Computed values

| formula | symmetry | theory | remark | energy of mixing from YGa and YAu in the Cmcm structure [meV/atom] |
|---|---|---|---|---|
| Y2GaAu | Amm2 | hybrid DFT (HSE06) | doubtful: the cell and its end members may not have kept one structure | 22.34 |